{"compound": "Ga₃PAs₂", "system": "(010)-oriented slab, thickness ≈ 10 Å, indexed as {10-10} in the underlying hexagonal cell, Bi substituted for the outermost As", "method": "r2SCAN", "E_vac − E_F [eV]": 3.50}
{"compound": "TaNb₂(001) surface", "space_group": "I4/mmm", "system": "thickness t = 9.8 Å", "method": "HSE06", "E_vac − E_F [eV]": 3.63}
{"compound": "Ca2AgZn3Sn4", "space_group": "P-4m2", "system": "neutral Zn-on-Sn antisite (site 1 of 3), 30-atom cell, from the pure elements", "method": "PET-OMAD-S (machine-learned potential)", "energy of formation [eV]": 0.14}
{"compound": "PbMn₂Br₆", "system": "point defect Cl_Br (next to 3 Mn) in a sheet, 1-in-18 replacement", "method": "HSE06", "CBM depth below vacuum [eV]": 3.14}
{"compound": "Ba6ScPbO2", "space_group": "Fm-3m", "method": "PBEsol", "remark": "doubtful: the average over energy may be far from the value at the Fermi level itself, and can even change the other way", "mean density of states in a window of roughly ±0.4 eV centred on E_F [states/eV per atom]": 1.081}
{"compound": "BaSrCu₂Si₂(112̄0) surface", "space_group": "P3̄m1", "system": "thickness t = 6.1 Å", "method": "HSE06", "calculated band gap [eV]": 0.00}
{"compound": "CdZnO₂", "space_group": "R3m", "system": "point defect N_O (next to 3 Cd and 1 Zn), 1-in-16 replacement", "method": "r2SCAN", "energy of substitution [eV]": 4.68}
{"compound": "D024 TiPt₃", "space_group": "P6₃/mmc", "method": "MS-PBEl", "mean density of states in a window of roughly ±0.4 eV centred on E_F [states/eV per atom]": 0.491}
{"compound": "chalcopyrite CdSiAs₂", "method": "HSE06", "calculated widest gap in the density of states around E_F [eV]": 1.460, "calculated E_gap (HOMO-LUMO) [eV]": 1.460, "experimental value": "band gap 1.55 eV (chalcopyrite, at Γ)"}
{"compound": "Ti₄FeRh(101) surface", "space_group": "P4/mmm", "system": "thickness t = 8.6 Å", "method": "PBEsol", "mean density of states in a window of roughly ±0.2 eV centred on E_F [states/eV per atom]": 0.865}
{"compound": "Rb₂Pd₃S₄(010) surface", "space_group": "Fddd", "system": "thickness t = 8.0 Å", "method": "r2SCAN", "calculated band gap [eV]": 0.00}
{"compound": "YPt2Si", "space_group": "Pnma", "system": "(100) surface, 10.9 Å film", "method": "r2SCAN", "average distance from each atom to its closest neighbor [Å]": 2.569, "film thickness measured between the outermost atomic centers [Å]": 9.498, "shortest interatomic distance [Å]": 2.413}